{"compound": "Ir", "space_group": "Fm-3m", "system": "randomly placed Ru atoms on Ir sites, 25.0 per 100 lattice sites", "method": "r2SCAN on PBEsol geometries", "rough share of the projected density of states at the Fermi level (on Ir) [%]": 71, "rough share of the projected density of states at the Fermi level (on Ru) [%]": 29}
{"compound": "cubic copper", "space_group": "Fm-3m", "system": "random distribution of Mo on the Cu sublattice, defect-to-lattice-site ratio 12.0:100, initial spin moments aligned parallel", "method": "GGA-PBEsol", "remark": "relaxed without spin", "rough share of the projected density of states at the Fermi level (on Cu) [%]": 58, "rough share of the projected density of states at the Fermi level (on Mo) [%]": 42}
{"compound": "hexagonal elemental ruthenium", "space_group": "P63/mmc", "system": "random distribution of Ag on the Ru sublattice, 6.2 for every 100 atomic sites of the perfect crystal", "method": "r2SCAN on PBEsol geometries", "rough share of the projected density of states at the Fermi level (on Ru) [%]": 98, "rough share of the projected density of states at the Fermi level (on Ag) [%]": 2}
{"compound": "tetragonal dihafnium silicide", "space_group": "I4/mcm", "system": "antisite mixing between the sublattices, S_LRO = 0.74, versus 1 for the ordered crystal and 0 for random site occupancy", "method": "r2SCAN on PBEsol geometries", "rough share of the projected density of states at the Fermi level (on Hf) [%]": 96, "rough share of the projected density of states at the Fermi level (on Si) [%]": 4}
{"compound": "orthorhombic titanium disilicide", "space_group": "Fddd", "system": "random distribution of Ag on the Ti sublattice, defect-to-lattice-site ratio 6.2:100, corresponding to 19% of the titanium positions", "method": "r2SCAN on PBEsol geometries", "rough share of the projected density of states at the Fermi level (on Ti) [%]": 71, "rough share of the projected density of states at the Fermi level (on Si) [%]": 23, "rough share of the projected density of states at the Fermi level (on Ag) [%]": 6}
{"compound": "CoSi", "space_group": "P213", "system": "randomly placed interstitial O atoms, 12.0 per 100 lattice sites, begun with parallel moments", "method": "GGA-PBEsol", "remark": "a cell changed shape, which a film might not allow; not fully relaxed", "rough share of the projected density of states at the Fermi level (on Co) [%]": 92, "rough share of the projected density of states at the Fermi level (on Si) [%]": 5, "rough share of the projected density of states at the Fermi level (on O) [%]": 4}
{"compound": "Co35Al65 as a non-crystalline solid", "system": "MQ structure, ferromagnetic initial magnetization", "method": "GGA-PBEsol", "remark": "a learned potential made the glass", "rough share of the projected density of states at the Fermi level (on Co) [%]": 91, "rough share of the projected density of states at the Fermi level (on Al) [%]": 9}
{"compound": "cubic elemental tantalum", "space_group": "Im-3m", "system": "random distribution of Rh on the Ta sublattice, 12.0 for every 100 atomic sites of the perfect crystal", "method": "r2SCAN on PBEsol geometries", "rough share of the projected density of states at the Fermi level (on Ta) [%]": 92, "rough share of the projected density of states at the Fermi level (on Rh) [%]": 8}
{"compound": "cubic molybdenum", "space_group": "Im-3m", "system": "random distribution of Pd on the Mo sublattice, 3.0 for every 100 atomic sites of the perfect crystal", "method": "r2SCAN on PBEsol geometries", "rough share of the projected density of states at the Fermi level (on Mo) [%]": 96, "rough share of the projected density of states at the Fermi level (on Pd) [%]": 4}
{"compound": "CaSi", "space_group": "Cmcm", "system": "randomly placed Ca atoms on Si sites, 6.2 per 100 lattice sites, or 12% of the Si sites", "method": "r2SCAN on PBEsol geometries", "remark": "many defects may have changed form on relaxing", "rough share of the projected density of states at the Fermi level (on Ca) [%]": 75, "rough share of the projected density of states at the Fermi level (on Si) [%]": 25}